{"formula": "a-In–Ga–Zn–O with cation ratio In:Ga:Zn = 4:2:3", "case": "Zn atom (bonded to 4 O; to 5 O without the defect; 2.31 Å from the defect) at an O vacancy holding one H (charge -1; as H on metal; the missing O was bonded to 3 In and 1 Zn; nearest metals In at 2.2 Å, In at 2.2 Å, Zn at 2.3 Å, In at 2.3 Å and Ga at 3.2 Å)", "xc": "r2SCAN", "remark": "not checked against measurements; a learned potential made the glass; it may ionize in a larger cell; metals trap two of the electrons, and in HSE06 such forms are almost never as stable as charge +1; without the cell's charged background, about 0.2 eV higher per unit of positive charge; with the core hole its sign may differ", "initial-state Zn 1s binding energy relative to the average for zinc in the defect-free film [eV]": 0.07, "initial-state ΔBE(Zn 1s) vs. the same atom without the defect [eV]": 0.60}
{"formula": "free-standing monolayer arsenene (buckled honeycomb)", "xc": "r2SCAN+rVV10 + spin-orbit coupling", "remark": "such values missed their lab check", "EV relative to E_vac [eV]": -5.54}
{"formula": "third transition state in the aqueous cleavage of the Hf-O bond of Hf(OH)3-OHf(OH)3 (a cluster model of HfO2) by F⁻", "case": "no further explicit waters, etchant at 1 mol/L, a path on which the metal first binds the new group; at this point: Hf-O breaks", "xc": "B3LYP-D4/C-PCM", "length of the Hf–O bond to the leaving group [Å]": 3.357, "modulus of the imaginary frequency ωi [cm^-1]": 78}
{"formula": "SiO₂/Si₀.₇₅Ge₀.₂₅(001) strained to Si", "case": "Si dangling bond (backed by two Si and one Ge, a model of the Pb1 centre) near the interface, 1.0 Å into the Si0.75Ge0.25 from interface 1, total charge 0, reaction: Si-H + HF → Si-F + H2", "xc": "r2SCAN + transition-state theory with a kT/h prefactor", "remark": "one path at one site in one model; the products have a lower arrangement; not checked against measurements", "log10 k_−1 (k_−1 in s⁻¹, reverse step, ZPE-corrected) at 125 °C": -5.7, "log10 k_−1 (k_−1 in s⁻¹, reverse step, ZPE-corrected) at 400 °C": 2.1}
{"formula": "gas-phase reaction e + RuF₂(CO) → RuF(CO) + F⁺ + 2e", "xc": "CCSD(T)//ωB97X-D3(BJ)", "remark": "not checked against measurements", "thermochemical threshold at 0 K [eV]": 21.54}
{"formula": "bare monoclinic HfO2(-111)", "case": "surface Hf atom (bonded to 6 O, and to F of the adsorbate; 1.0 Å below the adsorbate-free surface's top heavy atom; one of 3 alike) beside reacted NF3 (split into NO (with O from the slab, with no bond to the surface) and 3 × F (on Hf)), coverage 0.76 per nm²", "xc": "HSE06 ΔSCF on r2SCAN+rVV10 geometries", "remark": "its lab check passed, but had no case like this; other products may be lower; less sure for a transition metal in a compound", "Hf 4f7/2 core-level shift with respect to the substrate line [eV]": 0.17}
{"formula": "the gas-phase dissociative electron attachment e⁻ + RhCl(CO)2 → Rh(CO)2⁻ + Cl", "xc": "PBE0-D3(BJ)//ωB97X-D3(BJ)", "remark": "not checked against measurements", "thermochemical threshold at 0 K [eV]": 1.66}
{"formula": "Hf₀.₇₅Zr₀.₂₅O₂:Sc (Pca2₁, 6.25% cation-site substitution, 1.56% of O sites vacant for charge balance)", "case": "stress-free, one quasi-random Hf23Zr7Sc2O63 cell", "xc": "LDA", "remark": "not checked against measurements", "theoretical electronic band gap (counting any defect levels) [eV]": 3.5}
{"formula": "gas-phase reaction Al(CH3CH(CH3)O)(CH3)2 → AlH(CH3)2 + CH3C(CH3)O", "xc": "transition-state theory on ωB97M-V//PBE0-D3(BJ) with Lindemann falloff", "remark": "this method missed its lab check on main-group rates; the saddle lies below the separated products", "log10 of the rate coefficient in s⁻¹ at 300 °C with N₂ as bath gas at 100 Pa": 0.6}
{"formula": "InGaZnO₄ quenched into the amorphous state at 270 K ps⁻¹", "case": "O atom (neighbours Ga at 1.90 Å (which has 3 O), Zn at 1.98 Å (4 O), Zn at 2.02 Å (4 O), In at 2.15 Å (5 O); 2.28 Å from the defect) at an O vacancy (charge +1; the missing O was bonded to 1 In and 2 Ga; nearest metals Ga at 1.5 Å, Ga at 1.7 Å, In at 2.4 Å, In at 3.4 Å and In at 3.7 Å)", "xc": "HSE06 on r2SCAN geometries", "remark": "not checked against measurements; a learned potential made the glass; this form is never the stable one in HSE06", "¹⁷O Fermi contact term [MHz]": -54.1, "smallest-magnitude principal value of the ¹⁷O hyperfine tensor [MHz]": -40.4, "¹⁷O hyperfine coupling Ayy (intermediate-magnitude principal value) [MHz]": -40.8, "largest-magnitude ¹⁷O A-tensor principal component [MHz]": -81.1}
{"formula": "amorphous SiOCN (hydrogen content 11 at.%, cell composition Si₄₀O₄₀N₁₈C₁₀H₁₄)", "case": "reaction Si-C + H2 → Si-H + H-C of one molecule with one Si-C bond, at one 1.98 Å bond picked for a low product, with the attacked Si bonded to 3 O and 1 C, and the leaving C to 2 H and 2 Si at angles of 101°, 102° and 140° to the bond, in the product", "xc": "r2SCAN+rVV10", "remark": "the glass is a bond-switching model", "Si–C distance (attacked atom to leaving atom) [Å]": 4.11, "r(Si_attacked–H_mol) for the molecule's attacking atom [Å]": 1.46, "distance d(H–H) between the molecule's attacking atom and the atom being transferred [Å]": 1.88, "distance d(C–H) between the leaving and transferred atoms [Å]": 1.09}
{"formula": "a shorted capacitor of wurtzite Al0.67Sc0.33N (0001) between Pt(111) electrodes", "case": "8 cation planes thick, ordered alloy with zigzag chains of the rarer cation, fcc Pt strained to fit the film, abrupt single-domain model, with Mg in place of all the outermost cations at its top interface, polarized toward the top interface, polarity named as it started, planes counted from the interface that the polarization points away from", "xc": "r2SCAN+rVV10", "remark": "not checked against measurements; the film didn't stay uniform, so its phase and any polarization are only the starting ones", "out-of-plane polar displacement of cations relative to anions in cation layer 1 [Å]": 0.42, "out-of-plane polar displacement of cations relative to anions in cation layer 2 [Å]": 0.50, "out-of-plane polar displacement of cations relative to anions in cation layer 3 [Å]": 0.50, "out-of-plane polar displacement of cations relative to anions in cation layer 4 [Å]": 0.50, "out-of-plane polar displacement of cations relative to anions in cation layer 5 [Å]": 0.48, "out-of-plane polar displacement of cations relative to anions in cation layer 6 [Å]": 0.48}
{"formula": "tetragonal P42/nmc HfO₂ with Tm substituting 12.5% of the cation sites and charge-compensating vacancies on 3.12% of the O sites", "case": "stress-free, one quasi-random Hf28Tm4O62 cell", "xc": "r2SCAN+rVV10", "remark": "the tetragonal cell is distorted, and is tetragonal only on average; the atoms moved further after the cell was relaxed, which leaves some stress; nearer to cubic than to tetragonal", "effective number of nearest neighbors of Tm": 7.6, "mean bond distance of Tm to its bonded neighbours [Å]": 2.303, "effective number of nearest neighbors of Hf": 6.7, "mean bond distance of Hf to its bonded neighbours [Å]": 2.134, "effective number of nearest neighbors of O": 3.5, "mean bond distance of O to its bonded neighbours [Å]": 2.152}
{"formula": "pristine p(2×2)-reconstructed Si(100) with buckled dimers", "case": "surface Si atom (bonded to 3 Si, and to N of the adsorbate; 0.3 Å below the adsorbate-free surface's top heavy atom; one of 2 alike) beside intact adsorbed Ta(NMe2)5, coverage 0.85 per nm²", "xc": "r2SCAN ΔSCF on r2SCAN+rVV10 geometries", "remark": "its lab check passed, but had no case like this; partly dissociated, with a bond stretched by over 18%; at best metastable, as a reacted form is lower", "Si 2p3/2 XPS binding energy referred to the vacuum level of the surface before adsorption and calibrated to a single measured peak [eV]": 104.96, "Si 2p3/2 core-level shift with respect to the substrate line [eV]": 0.71, "Si 2p3/2 core-level shift excluding final-state screening, relative to the same line of the substrate [eV]": 0.63, "Si 2p3/2 XPS shift due to final-state effects, measured from the substrate's own peak [eV]": 0.08}
{"formula": "H/Si(001)-(2×1) with one C atom at the nearest like surface site not directly bonded to the active site", "case": "reaction H* + H* → H2(g) (recombinative desorption) at the two atoms of one dimer (Si-H and Si-H), 2.36 nm² cell", "xc": "RPBE//r2SCAN+rVV10", "remark": "not checked against measurements", "reaction energy to the separated products [eV]": 1.83, "ΔEr to the adsorbed product state, prior to desorption [eV]": 1.86, "E_des of the gaseous product [eV]": -0.03}
{"formula": "bixbyite In₂O₃", "sg": "Ia3̄, no. 206", "case": "oxygen-site phosphorus, charge +5, P relaxed off the site, like an interstitial beside a vacancy, no free-carrier scattering, 1e20 defects/cm³", "xc": "HSE06 (partly with r2SCAN force constants) + T-matrix and Boltzmann transport", "remark": "the same calculation in r2SCAN missed its lab check on dopants that give free carriers; the defect's scattering is probably a little low; rough, as an atom is too loosely held to be harmonic", "average defect scattering rate of 0.5 THz phonons from the force-constant difference alone [ns⁻¹]": 2.5, "average defect scattering rate of 1 THz phonons from the force-constant difference alone [ns⁻¹]": 190, "average defect scattering rate of 1.5 THz phonons from the force-constant difference alone [ns⁻¹]": 250, "average defect scattering rate of 2 THz phonons from the force-constant difference alone [ns⁻¹]": 160, "average defect scattering rate of 3 THz phonons from the force-constant difference alone [ns⁻¹]": 210, "average defect scattering rate of 4 THz phonons from the force-constant difference alone [ns⁻¹]": 180}
{"formula": "Si–O bond cleavage in SiF₃-OSi(OH)₃ (a cluster model of SiO₂) by aqueous F⁻ in the presence of NH₄⁺", "case": "3 further explicit waters, etchant at 1 mol/L, its parts already together, associative path", "xc": "PBE0-D3(BJ)/SMD//B3LYP-D4", "remark": "this method missed its lab check; in ωB97M-V/SMD it lies below a neighboring minimum, so is no barrier from that side", "ΔG(separated reactants → TS3) at 25 °C with 2 H transfers in TS3 [kJ mol⁻¹]": 2.3, "G_rel of the 4th TS (H transfer, 25 °C, zero at separated reactants) [kJ mol⁻¹]": 3.1}
{"formula": "CH₃NC(ads) on Mo(111)", "xc": "r2SCAN+rVV10//rev-vdW-DF2", "remark": "the same calculation in rev-vdW-DF2 missed its lab check", "formation energy taking CH₄(g), NH₃(g) and H₂(g) as reference states [eV]": 1.65}
{"formula": "a free-standing (112) film of 8 cation layers cut from anatase (I41/amd) TiO2", "case": "bare", "xc": "r2SCAN+rVV10", "remark": "the same calculation in HSE06 missed its lab check; the k-mesh can miss a band edge", "ionisation potential from the bulk valence band maximum averaged over the two faces [eV]": 8.17}
{"formula": "amorphous SiO₂ with 4.1 OH/nm²", "case": "reaction O-H* + Ru(PhEt)(Et-chd) → O-Ru(PhEt)(Et-chd·H)* (Ru(PhEt)(Et-chd) = (1-ethyl-1,4-cyclohexadiene)(ethylbenzene)ruthenium) at a full inhibitor layer of (dimethylamino)trimethylsilane (bound by SiMe3(NMe2) + H* → SiC3H9* + C2H7N; 2.8 per nm²), 1.45 nm² cell, gas at 10 Pa", "xc": "transition-state theory on r2SCAN+rVV10", "remark": "not checked against measurements; a higher saddle may lie on the way; a spectator ligand has slipped on or left its metal; an unconfirmed saddle; one patch of a glass that a learned potential made; the slab has a lower form; with estimated vibrations", "log10 kr (reverse reaction, kr in s⁻¹) at 250 °C": 5.5}
{"formula": "β-Si₃N₄", "case": "nitrogen-site antimony, charge +1, spin 1/2, on the N site with 3 Si at a mean 1.74 Å, about Cs symmetry, nucleus: N with 3 Si at 1.72 to 1.76 Å, 2.87 Å from the atom with the most spin, mean of 2 alike", "xc": "r2SCAN on HSE06 geometries", "remark": "this charge is never the stable one", "¹⁴N nuclear quadrupole coupling constant [MHz]": -2.42, "Voronoi spin population of the atom [electrons]": 0.055}
{"formula": "clean α-Al₂O₃(0001) slab", "case": "surface Al atom (bonded to 5 O; 1.5 Å below the adsorbate-free surface's top heavy atom) beside reacted SiHMe3 (split into C2H7Si (on Al and O) and CH3 (on Al)), coverage 0.73 per nm²", "xc": "r2SCAN+rVV10", "remark": "other products may be lower", "distance from Al to its nearest bonded O neighbour [Å]": 1.82, "maximum Al–O bond length [Å]": 1.88}
{"formula": "V_O with added H near the a-SiO₂/a-InGaZnO₄ interface", "case": "2.2 Å into the amorphous InGaZnO4 from interface 1", "xc": "HISS", "remark": "one site in one model; a lower structure may be missing; the passivant doesn't stay bonded at the defect; includes a wider rearrangement of the stack; its depth differs with its charge; not checked against measurements", "E_bind of H (isolated-atom reference, positive = stable against loss of the atom), same charge +2 with and without the atom [eV]": 1.74, "E_bind of H (isolated-atom reference, positive = stable against loss of the atom), EF at the amorphous InGaZnO₄ VBM [eV]": 6.24, "detachment energy of hydrogen as a free atom when the Fermi level lies at midgap of amorphous InGaZnO₄ [eV]": 4.47}
{"formula": "the gas-phase reaction GeCl3(NSi2H6) → GeCl3 + NSi2H6", "case": "NSi2H6: disilylamido", "xc": "PBE0-D3(BJ)", "d_reactant(Ge-N), leaving ligand [Å]": 1.796, "overall Wiberg-Mayer bond order between the leaving ligand and the rest of the complex": 0.88, "relaxed force constant of the cleaved bond, before cleavage [N/m]": 381, "net Bader charge on the leaving group in the reactant [e]": -0.48, "ΔE_elec for dissociation into unrelaxed fragments [kJ mol⁻¹]": 383}
{"formula": "H-covered Ge(111)", "case": "reaction SiCl4(g) + H* → SiCl3* + HCl(g) (exchange with a surface group; the two bonds swap partners) at a surface Ge atom, 1.25 nm² cell", "xc": "r2SCAN+rVV10", "Si-Ge bond length of the newly formed bond in the product [Å]": 2.39}
{"formula": "Si-Ge bond oxidation in an aqueous medium with H₂O₂ as the oxidizing agent (SiGe represented by a SiH(GeH₃)₂-GeH₃ cluster)", "case": "3 further explicit waters, etchant at 1 mol/L, one-step oxidation", "xc": "LC-ωPBE-D3(BJ)/SMD//B3LYP-D4", "remark": "this method missed its lab check; ωB97M-V's barriers for Ge and SiGe are far above those from measured etch rates", "Δ‡G at 25 °C (greatest increase from the reactants or any preceding local minimum) [kJ mol⁻¹]": 171.6, "common logarithm of the transition-state theory (TST) rate per bond per second in 1 molar etchant at 25 °C": -17.3}
{"formula": "bare Co(0001) surface", "case": "Cl atom (bonded to 3 Co of the surface; one of 2 alike) of reacted SiCl4 (split into Cl2Si (on Co) and 2 × Cl (on Co)), coverage 1.19 per nm²", "xc": "r2SCAN ΔSCF on r2SCAN+rVV10 geometries", "remark": "its lab check passed, but had no case like this; other products may be lower", "Cl 2p3/2 XPS peak position on a Fermi-referenced binding-energy scale calibrated with one measured line [eV]": 198.63}
{"formula": "reaction GaH₃(AsH₃)(g) + e⁻ → GaH₂(AsH₃)⁺(g) + H(g) + 2e⁻", "xc": "B2GP-PLYP-D3(BJ)//ωB97X-D3(BJ)", "remark": "not checked against measurements", "thermochemical threshold at 0 K [eV]": 9.26}
{"formula": "gas-phase reaction InCl2(OEt) → InHCl2 + MeCHO", "xc": "ωB97M(2)//PBE0-D3(BJ)", "remark": "not checked against measurements", "one-step enthalpic barrier at 298 K [kJ mol⁻¹]": 120.4}
{"formula": "Ti(NH3)Cp2 adsorbed on N/Ti-terminated TiN(100)", "xc": "optB88-vdW//rev-vdW-DF2", "remark": "the same calculation in rev-vdW-DF2 missed its lab check", "formation energy referenced to solid Ti and gas-phase CH₄, NH₃ and H₂ [eV]": 8.63}
{"formula": "organosilicate glass (SiCOH) with one methyl group to each Si (modelled as Si22C22O33H66)", "case": "one CO2 molecule, at one cell's lowest site, centred 2.42 Å from the nearest atom of the undisturbed glass, closest contact O to H 2.48 Å, at rest", "xc": "r2SCAN+rVV10", "remark": "the glass is a bond-switching model", "guest harm. vib. freq. (7th highest, glass fixed) [cm^-1]": 80, "guest harm. vib. freq. (8th highest, glass fixed) [cm^-1]": 70, "guest harm. vib. freq. (9th highest, glass fixed) [cm^-1]": 60}
{"formula": "gas-phase dissociative electron attachment e⁻ + SnHMe2 → SnMe2⁻ + H", "xc": "PBE0-D3(BJ)//ωB97X-D3(BJ)", "remark": "not checked against measurements", "thermochemical threshold at 0 K [eV]": 1.16}